DFT results

adsorbate-free GaAs(110), neutral P atom on As's site, surface supercell of 1.35 nm² by r2SCAN+rVV10 → Bader charge of the P atom (in the top atomic layer) -0.81 e, Bader charge of the P atom (in the second atomic layer) -0.90 e, Bader charge of the P atom (in the third atomic layer) -0.90 e, Bader charge of the P atom (in the fourth atomic layer) -0.90 e, Bader charge of the P atom (in the sixth atomic layer) -0.90 e
monoclinic ZrO2, P replacing O (P_{O}), 4e Wyckoff site with mixed coordination by zirconium (3) and oxygen (1), ⟨d⟩ = 2.21 Å over all neighbours by DFT-r2SCAN → Q_Bader(P), q = +5 2.36 e, Q_Bader(P), q = +3 1.00 e, Q_Bader(P), q = +1 -0.23 e, Q_Bader(P), q = -1 -1.35 e
cubic C (Fd-3m, #227), substitutional P (P_{C}) by DFT-r2SCAN → Q_Bader(P), q = +1 3.28 e
AlAs, P replacing Al (P_{Al}) by DFT-r2SCAN → Q_Bader(P), q = +2 -0.09 e, Q_Bader(P), q = +1 -0.02 e, Q_Bader(P), q = 0 0.03 e, Q_Bader(P), q = -1 -0.19 e